{"compound": "atomic H adsorbed on Co/Si-terminated CoSi(100) precovered with 20.5 Co per nm²", "system": "1.17 nm² cell", "method": "r²SCAN+rVV10//rev-vdW-DF2", "remark": "the same calculation in rev-vdW-DF2 missed its lab check on clean surfaces; the energy of spin polarization is rev-vdW-DF2's; the slab's lower magnetic state isn't used", "ΔEf (vs. H2(g)) [eV]": -0.77}